Crystal  Symmetry  Case  Functional  Remark  Result
gaseous N2F4  -  name: tetrafluorohydrazine  ωB97X-D3(BJ)  -  zero-point energy 0.505 eV; lowest harmonic wavenumber 124 cm-1; highest harmonic wavenumber 1110 cm-1
WAl5  #182  V_W  PBEsol + dilute-defect thermodynamics with r2SCAN vibrations  the same calculation in r2SCAN missed its lab check on diffusion in compounds  log10 of the equilibrium concentration per lattice site at 400 °C (stoichiometric crystal) -15.0; log10 of the equilibrium concentration per lattice site at 400 °C (0.2 at.% excess Al) -8.5; log10 of the equilibrium concentration per lattice site at 400 °C (0.2 at.% excess W) -21.7